Calculated properties

TaNbCN in Pmm2, P substituting for N (next to 2 Nb and 4 Ta), 25% P by r2SCAN meta-GGA → density of states within about 0.4 eV of the Fermi level 0.340 states/eV per atom